cubic BN, -1% biaxial strain in the (111) plane | PBE0 | calculated band-gap energy: 6.6 eV [experiment: unstrained BN (cubic, F-43m): band gap 6.4 eV]
Mg3Zn4Te7 in Cm, on the lattice of Cd3Zn4Te7 | DFT-PBEsol | calculated band-gap energy: 1.6 eV
GeO8Zn6 in Fm-3m, at 6 GPa | LAK | calculated band-gap energy: 0.0 eV
CoPt7 in I4/mmm, on the lattice of Rh7Co | DFT-PBEsol | calculated band-gap energy: 0.0 eV